Computed values

| Crystal | System | Method | BE(Ru 3d5/2) relative to the Fermi edge with single-line experimental calibration [eV] | Ru 3d5/2 chemical shift referenced to the substrate's own Ru 3d5/2 line [eV] | Initial-state term of ΔEB(Ru 3d5/2) relative to the substrate line [eV] | Final-state term of ΔEB(Ru 3d5/2) relative to the substrate peak [eV] |
|---|---|---|---|---|---|---|
| Ru(0001) with 1 ML of H in fcc sites | surface Ru atom (bonded to 12 Ru; 2.1 Å below the surface's top heavy atom; one of 16 alike) | r²SCAN ΔSCF on r²SCAN+rVV10 geometries | 280.10 | 0.10 | 0.12 | -0.02 |